According to r2SCAN+D3(BJ)-ATM, a neutral vacancy on the calcium sublattice (V_Ca) in Ca2ZnGa4Al3 intermetallic (space group #115) (supercell of 30 atoms) has a density of states within about 0.4 eV of the Fermi energy of 0.240 states/eV per atom. According to N12, an iodine dopant on a tellurium site (I_Te) in Nb3AsTe3 (space group #176) (on 1 of 18 sublattice sites) has a density of states within about 0.4 eV of the Fermi energy of 0.487 states/eV per atom. At the r²SCAN level, a neutral magnesium-on-tantalum antisite (Mg_Ta) (next to 12 Fe, 1 Mg and 3 Ta) in MgTa3Fe8 intermetallic (space group #156) (supercell of 36 atoms) shows a density of states within about 0.4 eV of the Fermi energy of 0.628 states/eV per atom, a spin polarization ratio near the Fermi energy of 6.40 %, a net spin magnetic moment per cell of 41.91 μ_B and a largest on-site spin moment of 2.131 μ_B. At the r²SCAN level, a neutral vacancy on the nitrogen sublattice (V_N) (site 2 of 4) in Ti5NbC2N4 (space group #156) (supercell of 48 atoms) shows a density of states within about 0.4 eV of the Fermi energy of 0.341 states/eV per atom. According to r²SCAN, a thallium dopant on a gallium site (Tl_Ga) (site 2 of 2) in Mn4Co8Ga3Al intermetallic (space group #166) (on 1 of 9 sublattice sites) has a density of states within about 0.4 eV of the Fermi energy of 0.814 states/eV per atom, a spin polarization ratio near the Fermi energy of 0.88 %, a net spin magnetic moment per cell of 54.26 μ_B and a largest on-site spin moment of 3.091 μ_B. At the r²SCAN level, Ti5Ru4Ga (space group P4/mmm) shows a density of states within about 0.4 eV of the Fermi energy of 0.538 states/eV per atom. According to DFT-LDA, an indium dopant on a gallium site (In_Ga) in V4GaC2 (vanadium gallium carbide) (space group #63) (on 1 of 6 sublattice sites) has a density of states within about 0.4 eV of the Fermi energy of 0.668 states/eV per atom. At the r2SCAN+SOC level, Pt3Si (platinum silicide) (space group #62) shows a density of states within about 0.4 eV of the Fermi energy of 0.297 states/eV per atom. According to v2-sregTM, CrIr3Ru2 intermetallic (space group #38) has a density of states within about 0.4 eV of the Fermi energy of 0.803 states/eV per atom. According to rVV10, ordered PdSe1.5S0.5 (space group #164) has a density of states within about 0.4 eV of the Fermi energy of 0.419 states/eV per atom and a mixing enthalpy with respect to P-3m1 PdSe2 and P-3m1 PdS2 of 1.917 meV per atom. According to GGA-PBEsol, a lithium dopant on a zinc site (Li_Zn) in Sr4Zn intermetallic (space group #139) (on 1 of 5 sublattice sites) has a density of states within about 0.4 eV of the Fermi energy of 1.120 states/eV per atom. At the HSE level, Hf2Zr7TiZn10 intermetallic (space group #107) shows a density of states within about 0.4 eV of the Fermi energy of 0.320 states/eV per atom. According to r²SCAN, Y2ZnAuAl4 intermetallic (space group #6) has a density of states within about 0.4 eV of the Fermi energy of 0.398 states/eV per atom. At the optB88-vdW level, Nb7Ru6B8 (niobium ruthenium boride) (space group #175) shows a density of states within about 0.4 eV of the Fermi energy of 0.407 states/eV per atom. According to GGA-PBEsol, Ti2TaGe6 (titanium tantalum germanide) (space group #21) has a density of states within about 0.4 eV of the Fermi energy of 0.345 states/eV per atom, a Hill shear modulus of 110.4 GPa, a modulus of elasticity (Hill average) of 263.0 GPa, a VRH Poisson's ratio of 0.191, a polycrystalline longitudinal sound velocity of 5.847 km/s and a speed of sound (shear waves, polycrystal) of 3.614 km/s. At the r²SCAN level, Ge2Si3C2 (space group #160) shows a density of states within about 0.4 eV of the Fermi energy of 0.131 states/eV per atom.